First-principles data

compound	space group	system	functional	remark	static relative permittivity
GaKS4Sn	No. 82	-	DFT (PBEsol)	-	8.1
InAl4Sb5	I-4m2	-	DFT (PBEsol)	doubtful	14.3
AgCl4Li3	No. 121	-	DFT (PBEsol)	-	5.0
AcHgIO6	No. 149	+3% biaxial strain in the (0001) plane, other dimensions held	DFT (PBEsol)	doubtful	18.8
AlO7Si2Y	No. 5	-	DFT (PBEsol)	-	10.7
AsBiCaO6	No. 149	-0.5% biaxial strain in the (11-20) plane	r2SCAN meta-GGA	-	11.2
I3In2Na	No. 71	-3% biaxial strain in the (010) plane	r2SCAN meta-GGA	-	19.1
La2RbSe4Tl	No. 187	on the lattice of RbY2TlSe4	r2SCAN meta-GGA	-	12.8
LuO4Sb	No. 65	-	DFT (PBEsol)	doubtful	13.5
Li7O6Ta	No. 146	+2.4% uniaxial strain along [0001]	r2SCAN meta-GGA	-	13.1
Ba4LuO10Y3	No. 8	-	DFT (PBEsol)	-	18.4
O4Tl3V	No. 44	-1.5% uniaxial strain along [100]	r2SCAN meta-GGA	-	20.5